Simulation summary

a-InGaZnO4 (low density, 4.75 g/cc), O atom (bonded to 2 In and 2 Zn; to 1 In and 2 Zn without the defect; 2.78 Å from the defect) at an O vacancy holding one H (charge -1; as H on metal; the missing O was bonded to 3 In; nearest metals In at 2.0 Å, In at 2.6 Å, In at 2.9 Å, Zn at 3.1 Å and In at 3.6 Å) by r²SCAN (remark: not checked against measurements; a learned potential made the glass; metals trap two of the electrons, and in HSE06 such forms are almost never as stable as charge +1; without the cell's charged background, about 0.2 eV higher per unit of positive charge; with the core hole its sign may differ) -> initial-state O 1s core-level binding energy shift relative to the O average in the defect-free film 0.44 eV, initial-state O 1s core-level shift (CLS) from the same atom's binding energy in the pristine structure 0.68 eV